First-principles data

According to r2SCAN ΔSCF on r2SCAN+rVV10 geometries, an N atom (in C2H6N; bonded to 2 C, and to Si of the surface) of the adsorbed product of the step Ti(NMe2)4 → Ti(NMe2)3* + NMe2* on clean Si(100)-p(2×2) with buckled dimers (at a coverage of 0.85/nm²) (remark: its lab check passed, but had no case like this; the product may have lower forms) has an EB(N 1s) (adsorbate-free surface E_vac = 0, calibrated to one experimental line) of 403.34 eV.